{"compound": "CaAl12O19", "space_group": "P63/mmc", "system": "(10-12) surface, ending in half a plane of Al over AlO, from the bulk band edges", "method": "DFT-HSE06", "ionization potential [eV]": 7.08}
{"compound": "Ba3CuAu intermetallic", "space_group": "C2/m", "method": "r²SCAN+rVV10", "net moment [μB per atom]": 0.04}
{"compound": "YScCu intermetallic", "space_group": "Pnma", "system": "(100)-oriented surface, outermost layer Cu, subsurface Sc", "method": "DFT-r2SCAN", "surface energy [J/m²]": 1.36}
{"compound": "Mn3CoAl4 intermetallic", "space_group": "P4/mmm", "system": "(100)-oriented surface, outermost layer a half-occupied layer of Al, subsurface Mn3Co", "method": "DFT-r2SCAN", "moment within spheres of topmost atoms (Co) [μB]": 0.97}